{"compound": "monoclinic BrFr2HO", "space_group": "No. 11", "method": "r2SCAN+rVV10", "hole effective mass along the b axis [m_0]": 2.2, "mh* (∥ c) [m_0]": 4.4}
{"compound": "trigonal BiCsO6Te", "space_group": "No. 149", "method": "r²SCAN", "hole effective mass mh* in the (001) plane [m_0]": 7.0, "mh* (∥ c) [m_0]": 12}
{"compound": "monoclinic Li2Cr2O7·2H2O", "space_group": "No. 15", "method": "r²SCAN", "hole effective mass along the b axis [m_0]": 6.9, "hole mass along the a-axis [m_0]": 7.6, "mh* (⊥ ab plane) [m_0]": 20}
{"compound": "LiLa2SbO6", "space_group": "P21/c", "method": "r²SCAN", "hole effective mass along the b axis [m_0]": 2.6, "effective hole mass along a direction tilted 22° from the normal to the b–c plane [m_0]": 4.8, "hole effective mass mh* at 3° to the [10−1] axis [m_0]": 6.0}
{"compound": "hexagonal TKPP (K4P2O7)", "space_group": "No. 194", "method": "r²SCAN", "hole effective mass mh* in the (001) plane [m_0]": 2.5}
{"compound": "Ba3GeO5", "space_group": "I4/mcm", "method": "r²SCAN", "hole effective mass mh* in the (001) plane [m_0]": 0.93}
{"compound": "monoclinic AsNaTe2", "space_group": "No. 5", "method": "r2SCAN+rVV10", "effective hole mass along a direction tilted 8° from the normal to the b–c plane [m_0]": 0.23, "hole effective mass along the b axis [m_0]": 1.5, "effective hole mass along a direction tilted 8° from the c axis [m_0]": 2.0}
{"compound": "tetragonal Cs3FO4Se", "space_group": "No. 140", "method": "r²SCAN", "hole effective mass mh* in the (001) plane [m_0]": 5.4}
{"compound": "orthorhombic Ag2O4Ru", "space_group": "No. 62", "method": "r²SCAN", "hole mass along the a-axis [m_0]": 2.1, "mh* (∥ c) [m_0]": 9.1, "hole effective mass along the b axis [m_0]": 34}
{"compound": "tetragonal AlBr5K2", "space_group": "No. 107", "method": "r2SCAN+rVV10", "hole effective mass mh* in the (001) plane [m_0]": 2.2, "mh* (∥ c) [m_0]": 5.2}
{"compound": "Li3NdBi2S6", "space_group": "C2/m", "method": "r²SCAN", "effective mass of holes at 11° to the a-axis [m_0]": 0.26, "hole effective mass mh* at 11° from the (001) normal [m_0]": 0.92, "hole effective mass along the b axis [m_0]": 1.3}
{"compound": "monoclinic HoLi3Se6Tb2", "space_group": "No. 12", "method": "r²SCAN", "mh* (⊥ ab plane) [m_0]": 0.35, "hole mass along the a-axis [m_0]": 1.9, "hole effective mass along the b axis [m_0]": 1.9}
{"compound": "InCrF4", "space_group": "C2/c", "method": "r2SCAN+U", "mh* (∥ c) [m_0]": 0.42, "hole effective mass along the b axis [m_0]": 1.4, "effective mass of holes normal to the (100) plane [m_0]": 30}
{"compound": "monoclinic Ag2SSe3Y2", "space_group": "No. 8", "method": "r²SCAN", "hole effective mass along the b axis [m_0]": 0.55, "hole effective mass mh* at 30° to the [101] axis [m_0]": 0.60, "hole effective mass mh* at 11° to the [10−1] axis [m_0]": 0.65}
{"compound": "monoclinic Ba2Hf3O8", "space_group": "No. 12", "method": "r²SCAN", "hole effective mass along the b axis [m_0]": 2.5, "effective hole mass along a direction tilted 30° from the normal to the b–c plane [m_0]": 2.8, "effective hole mass along a direction tilted 30° from the c axis [m_0]": 12}
{"compound": "trigonal BaO2SrTe2Zn2", "space_group": "No. 156", "method": "r²SCAN", "hole effective mass mh* in the (001) plane [m_0]": 0.52, "mh* (∥ c) [m_0]": 5.2}
{"compound": "trigonal Br6CdErRb", "space_group": "No. 163", "method": "r2SCAN+rVV10", "hole effective mass mh* in the (001) plane [m_0]": 4.7, "mh* (∥ c) [m_0]": 29}
{"compound": "monoclinic Br2ClTb", "space_group": "No. 12", "method": "r2SCAN+rVV10", "hole effective mass mh* at 2° to the [101] axis [m_0]": 0.85, "hole effective mass mh* at 2° to the [10−1] axis [m_0]": 4.4, "hole effective mass along the b axis [m_0]": 5.7}
{"compound": "MgCuP", "space_group": "P63mc", "method": "r²SCAN", "hole effective mass mh* in the (001) plane [m_0]": 0.41, "mh* (∥ c) [m_0]": 1.0}
{"compound": "monoclinic Br2Cl3Cs6H", "space_group": "No. 12", "method": "r2SCAN+rVV10", "hole effective mass along the b axis [m_0]": 5.6}
{"compound": "orthorhombic CsO8", "space_group": "No. 71", "method": "r2SCAN+rVV10", "mh* (∥ c) [m_0]": 12, "hole effective mass along the b axis [m_0]": 12, "hole mass along the a-axis [m_0]": 15}
{"compound": "triclinic C28H28N4O2S2", "space_group": "No. 2", "method": "r2SCAN+rVV10", "effective hole mass along a direction tilted 14° from the normal to the b–c plane [m_0]": 6.3, "hole effective mass mh* at 16° to the [011] axis [m_0]": 15}
{"compound": "orthorhombic CuInS3Sr", "space_group": "No. 63", "method": "r²SCAN", "hole mass along the a-axis [m_0]": 1.0, "mh* (∥ c) [m_0]": 3.2, "hole effective mass along the b axis [m_0]": 25}
{"compound": "C2H3ClCu2N4S", "space_group": "C2/c", "method": "r2SCAN+rVV10", "hole effective mass mh* at 3° to the [101] axis [m_0]": 12, "hole effective mass along the b axis [m_0]": 19}
{"compound": "rhombohedral As2MgTe4", "space_group": "No. 166", "method": "r2SCAN+rVV10", "hole effective mass mh* in the (001) plane [m_0]": 0.62, "mh* (∥ c) [m_0]": 2.6}
{"compound": "triclinic AuI4KO12", "space_group": "No. 1", "method": "r²SCAN", "effective hole mass along a direction tilted 4° from the c axis [m_0]": 3.5, "hole effective mass mh* at 21° to the [110] axis [m_0]": 10, "hole effective mass mh* at 12° to the [1−10] axis [m_0]": 23}
{"compound": "LiBeN", "space_group": "P21/c", "method": "r²SCAN", "effective hole mass along a direction tilted 15° from the c axis [m_0]": 1.1, "effective hole mass along a direction tilted 15° from the normal to the b–c plane [m_0]": 4.6, "hole effective mass along the b axis [m_0]": 4.6}
{"compound": "monoclinic C12H15ClO3S", "space_group": "No. 5", "method": "r2SCAN+rVV10", "hole mass along the a-axis [m_0]": 3.8, "hole effective mass along the b axis [m_0]": 4.3, "mh* (⊥ ab plane) [m_0]": 47}
{"compound": "monoclinic Ag2BaS2SiTe2", "space_group": "No. 5", "method": "r2SCAN+rVV10", "hole effective mass mh* at 12° from the (001) normal [m_0]": 0.28, "effective mass of holes at 12° to the a-axis [m_0]": 0.69, "hole effective mass along the b axis [m_0]": 0.80}
{"compound": "triclinic Se8V9", "space_group": "No. 1", "method": "r²SCAN", "hole effective mass mh* at 36° from the (001) normal [m_0]": 1.5, "effective hole mass along a direction tilted 49° from the normal to the b–c plane [m_0]": 4.5, "effective mass of holes at 32° to the a-axis [m_0]": 16}
{"compound": "orthorhombic B4TbW", "space_group": "No. 55", "method": "r²SCAN", "mh* (∥ c) [m_0]": 0.15, "hole mass along the a-axis [m_0]": 0.85, "hole effective mass along the b axis [m_0]": 2.5}
{"compound": "monoclinic BaCuF7Ru", "space_group": "No. 9", "method": "r²SCAN", "hole effective mass mh* at 4° from the (001) normal [m_0]": 28, "hole effective mass along the b axis [m_0]": 44}